Computed values

bare monoclinic-phase HfO2 (-111) substrate, surface Hf atom (bonded to 6 O, and to Cl of the adsorbate; 1.4 Å below the adsorbate-free surface's top heavy atom) beside intact adsorbed Cl2, coverage 0.76 per nm² by PBEsol ΔSCF on r²SCAN+rVV10 geometries (remark: its lab check passed, but had no case like this; at best metastable, as a reacted form is lower; less sure for a transition metal in a compound) => Hf 4f7/2 CLS relative to the substrate component 0.04 eV